DFT results

* subsurface interstitial O under the Pt(111) surface, the most weakly bound atom of an adsorbed layer of 10.6 O atoms/nm² (5 per cell), with the others left on the surface, most stable site 2.15 to 4.3 Å deep: BEEF-vdW on rescaled rev-vdW-DF2 geometries (remark: the same calculation in rev-vdW-DF2 missed its lab check on pure metals; the layer reconstructs the surface, and other reconstructions may be lower; a whole plane shifted sideways, so it may depend on the slab's size; metastable, as a structure with a displaced host atom lies lower) E − E(O on surface) 1.57 eV
* subsurface interstitial O under the ferromagnetic Ni(111) surface, 4.2 O/nm² adlayer (2 per cell), weakest-bound atom placed in its most stable position 2.15 to 4.3 Å beneath the surface, all others adsorbed: rev-vdW-DF2 (remark: this method missed its lab check on pure metals) E − E(O on surface) 2.69 eV
* interstitial oxygen just below the ruthenium (0001) surface, 15.7 O/nm² adlayer (9 per cell), weakest-bound atom placed in its most stable position 2.15 to 4.3 Å beneath the surface, all others adsorbed: RPBE on rescaled rev-vdW-DF2 geometries (remark: the same calculation in rev-vdW-DF2 missed its lab check on pure metals) E − E(O on surface) 2.74 eV
* Sc-terminated ScSi(010) with subsurface interstitial O, axes c < a < b, the most weakly bound atom of an adsorbed layer of 10.3 O atoms/nm² (6 per cell), with the others left on the surface, most stable site 2.15 to 4.3 Å deep: rev-vdW-DF2 (remark: this method missed its lab check on pure metals; a whole plane shifted sideways, so it may depend on the slab's size; reference state: metastable, as a structure with a displaced host atom lies lower) E − E(O on surface) 0.51 eV